DFT results

formula & case & method & remark & photon energy at which the O K-edge absorption cross section first reaches 0.25 Mb [eV] & intensity-weighted mean energy of the O K-edge absorption (528–548 eV) [eV] & O K-edge XAS peak position (1st of 5 peaks) [eV] & energy of the 2nd of 5 peaks in the O K-edge XANES [eV] & energy of the 3rd of 5 peaks in the O K-edge XAS spectrum [eV] & position of the 4th of 5 absorption peaks at the O K edge [eV] \\
\hline
amorphous InGaZnO4 of low density (4.75 g/cm³) & O atom (neighbours Ga at 1.82 Å (which has 3 O), Ga at 1.89 Å (4 O), In at 2.22 Å (5 O); 2.98 Å from the defect) at an O vacancy (charge +2; the missing O was bonded to 1 Ga and 2 Zn; nearest metals Ga at 2.5 Å, Zn at 2.8 Å, Zn at 2.9 Å, In at 3.0 Å and Ga at 3.7 Å), 1 eV broadening, energy scale calibrated to ZnO's measured peak & r²SCAN with half a core hole & such values missed their lab check; a learned potential made the glass & 531.56 & 538.82 & 533.3 & 535.1 & 536.5 & 539.5 \\